First-principles data

Crystal  Case  Functional  Remark  Charge state stable throughout the band gap of InAs [e]
In dangling bond (backed by two As and one O) with added H near the interface of HfO2 on In-terminated InAs(001)  InAs side, 0.2 Å from interface 1, i.e. the upper (001) face of InAs with cation termination meeting HfO<sub>2</sub>  HISS  one site in one model; shallow levels aren't counted; a lower structure may be missing  0.00